First-principles data

2H-WSSe (P63mc) / optB88-vdW (remark: doubtful: it includes the strain energy of another functional's geometry) / energy of formation -0.78 eV/atom
Al3 Ni2 (I4/mmm) / r²SCAN+rVV10 / energy of formation -0.53 eV/atom; vs measured: Al3 Ni2 (hexagonal, P-3m1): formation enthalpy -282.4 kJ/mol (298 K)
Mg4PdCu3 (P4/mmm) / SevenNet-0 (machine-learned potential) / energy of formation -0.26 eV/atom
Co6 Nb1 Ti5 (Cmmm) / vdW-DF (remark: doubtful: it includes the strain energy of another functional's geometry) / energy of formation -0.33 eV/atom
tin carbide (P3m1) / PET-OMat-S (machine-learned potential) / energy of formation 0.74 eV/atom
Ca1 O6 Pb1 Te1 (P312) / DFT (LDA) (remark: doubtful: it includes the strain energy of another functional's geometry) / energy of formation -1.84 eV/atom
Hf3 Pt1 Se7 Te1 (P3m1) / optB88-vdW (remark: doubtful: it includes the strain energy of another functional's geometry) / energy of formation -1.14 eV/atom
hafnium monosilicide (P63/mmc) / DFT (PBEsol) / energy of formation -0.13 eV/atom; vs measured: HfSi (Pnma): formation enthalpy -142 kJ/mol (298 K)
MnNi4Au (P-1) / hybrid DFT (HSE06) (remark: not the ground state; doubtful: it includes the strain energy of another functional's geometry) / energy of formation -0.07 eV/atom
S6 Sn2 V1 (C2/m) / r²SCAN+D3(BJ) / energy of formation -0.69 eV/atom
Al1 As3 Ga4 N2 (R3m) / DFT (r2SCAN) / energy of formation -0.31 eV/atom
MnCN2 (P63/mmc) / DFT (r2SCAN) (remark: not the ground state) / energy of formation -0.32 eV/atom
Co1 Mo2 Ni2 Si4 (P3m1) / hybrid DFT (HSE06) / energy of formation 0.01 eV/atom
K1 Rb1 S4 Sc2 (P-6m2) / hybrid DFT (HSE06) / energy of formation -1.92 eV/atom
Zr2WTi2C5 (R-3m) / BEEF-vdW (remark: doubtful: it includes the strain energy of another functional's geometry) / energy of formation -0.68 eV/atom
Cr3 Se4 (R-3) / DFT (PBEsol) / energy of formation -0.49 eV/atom